First-principles data

1. LiBeGe (F$\bar{4}$3m, #216): r2SCAN meta-GGA computed band gap 0.00 eV